Simulation summary

- ZnMgLi₂As₂ (P4̄m2): SCAN energy of mixing from LiMgAs and LiZnAs in the F-43m structure 17.66 meV/atom